We ran DD-RSH-CAM on As on O's site in alpha-quartz GeO2 (space group P3121) and found that its closest arsenic–oxygen distance, charge state +7 is 1.65 angstrom, its distance of the As atom from the lattice site, charge +7 is 2.91 angstrom and its distance of the As atom from the lattice site, charge +5 is 2.34 angstrom.
When an arsenic interstitial defect in tetragonal zinc orthostannate (space group P4<sub>1</sub>22) is calculated with DD-RSH-CAM (remark: the guest may have taken a host atom's site), the closest arsenic–oxygen distance, charge state +5 is 1.81 angstrom.
When As on Ta's site in Aurivillius-phase SrBi2Ta2O9 (space group Cmc21) is calculated with r²SCAN, the closest arsenic–oxygen distance, charge state +1 is 1.79 angstrom, the distance of the As atom from the lattice site, charge +1 is 0.19 angstrom, the closest arsenic–oxygen distance, charge state 0 is 1.78 angstrom, the distance of the As atom from the lattice site, charge 0 is 0.09 angstrom, the closest arsenic–oxygen distance, charge state -2 is 1.80 angstrom and the distance of the As atom from the lattice site, charge -2 is 0.21 angstrom.
When arsenic replacing oxygen in macedonite (PTO) (lattice site of multiplicity 1 and Wyckoff letter b, bonded to 1 Ti, bond lengths averaging 1.76 Å) is calculated with DD-RSH-CAM, the closest arsenic–oxygen distance, charge state +7 is 1.76 angstrom and the distance of the As atom from the lattice site, charge +7 is 2.42 angstrom.